DFT results

| Compound | Space group | Functional | Remark | Result |
|---|---|---|---|---|
| MgTiRuIr | F-43m, no. 216 | hybrid DFT (HSE06) | - | elastic constant C44 92.79 GPa; VRH Poisson's ratio 0.295; polycrystalline longitudinal sound velocity 5.642 km/s; polycrystalline transverse sound velocity 3.042 km/s; Debye temperature derived from elastic moduli 415.8 K |
| K2Cd2SSe2 | C2/m, no. 12 | PET-OMAD-S (machine-learned potential) | - | E_f -0.9 eV per atom |
| K2MnH5 | P4/mmm | WC | not the ground state; doubtful: it includes the strain energy of another functional's geometry | E_f -0.2 eV per atom |
| In3BP3As | Amm2, no. 38 | DFT-PBEsol | - | E_f 0.0 eV per atom |